Computed values

formula; functional; shortest bond from adsorbate C to surface Ru [Å]; shortest bond from adsorbate O to surface Ru [Å]; longest C-H bond length within the adsorbate [Å]; longest C-C bond length within the adsorbate [Å]; C-O bond length within the adsorbate [Å]
CH2C(CH2)CO on the (0001) surface of ruthenium; rev-vdW-DF2; 2.04; 2.10; 1.10; 1.48; 1.30